YLaSbO2 in I4mm, #107, (100)-oriented surface, 3.9 Å thick by DFT-PBEsol → WF 3.89 eV
Na2K2SSe in P4mm, #99, neutral potassium monovacancy (13-fold site), 24-site supercell by DFT (LDA) → net spin magnetic moment per cell 1 μ_B, highest spin moment of any atom 0.170 μ_B